At the GGA-PBEsol level, TiSrBaS$_4$ in P2$_1$/m shows a calculated bandgap energy of 2.07 eV.
At the GGA-PBEsol level, KHI$_2$ in I4/mcm (ε$_{biax}$ = +1.5% in the (001) plane) (remark: without LO-TO splitting) shows a highest optical phonon frequency at Γ of 877 cm⁻¹.